DFT results

At the DFT (PBE) level, H₄MgO₂BrCl (space group Cm) (at the lattice parameters of H₄MnO₂BrCl) shows a conduction-band effective mass of 0.40 m_e.
At the DFT-LDA level, TaNb₂N₃ (space group P6̄m2) shows an electronic DOS in a window of about ±0.2 eV centered on the Fermi energy of 0.102 states/eV per atom.
At the MEAM (force field) level, dhcp palladium shows a total energy with respect to the face-centered cubic phase of 10.16 meV/atom.
At the r2SCAN meta-GGA level, Zn4InScO7 (space group P63/mmc) (+2% biaxial strain in the (0001) plane) shows a calculated direct band gap of 1.727 eV.
At the PET-OMat-S+D3(BJ) (machine-learned potential) level, MoSTe (space group R3m) ((0001)-plane biaxial strain: +3.6%) shows a strain energy per atom of 34.99 meV/atom and an average in-plane stress (tensile positive) of 7.277 GPa.
According to DFT (PBEsol), Tl₃Cu₅O₄ (space group C2) has a calculated E_g of 0.82 eV.
According to DFT (PBEsol), SnSiO3 (space group Amm2) has a hole effective mass (harmonic mean over directions) of 1.071 m_e.
At the DFT-LDA level, 2H-WTe2 (space group P63/mmc) shows a lowest q = 0 optical phonon frequency ν_opt (minus sign if imaginary) of 26.23 cm⁻¹.